SCAN+rVV10 predicts that Al$_{2}$AgRuTi$_{2}$ (P$\bar{6}$m2) has a ΔE$_{f}$ of -0.48 eV atom⁻¹.
GGA-PBEsol predicts that Fe3Pt6Mn2Ni (C2/m) (remark: not the ground state) has a ΔE$_{f}$ of -0.21 eV atom⁻¹.
PET-OMat-S (machine-learned potential) predicts that Al$_{3}$Hf$_{6}$CN$_{2}$ (C2/m) has a ΔE$_{f}$ of -0.96 eV atom⁻¹.
r²SCAN+SOC predicts that Mg$_{2}$Sn$_{2}$S$_{3}$Se (Pmm2) has a ΔE$_{f}$ of -0.80 eV atom⁻¹.